We ran rev-vdW-DF2 on the band of the O-H stretch of OH bonded to Ge (one mode per cell) at the reacting site before the step Ge-O-H* + HfCl4 → Ge-O-HfCl3* + HCl (earlier: GeCl4 binds at O-H and loses Cl as HCl, then H2O replaces the grafted group's Cl with OH, releasing HCl (three times)) on α-cristobalite SiO<sub>2</sub>(101) surface with 4.9 single silanol groups per nm² (1.6 nm² cell) (remark: not checked against measurements) and found that its infrared intensity (per cell, field normal to the surface) is 61 km/mol.